Calculated properties

Calculations on Pt5PbSi in P4/mmm with r²SCAN yield a compression modulus of 200 GPa.
With r²SCAN, we obtain for Cd2Ge2AsP3 in C2 an energy separation between the two highest valence bands of 0.15 eV.
Calculations on C14H26Mo2N3NaO17 in P1 with r2SCAN+U+rVV10 yield a net spin moment of 0.00 μB per atom.
With r²SCAN, we obtain for LaY2Ni4Al2 in C2/m a maximum ρλ over the transport axes of 30.5 ×10⁻¹⁶ Ω m².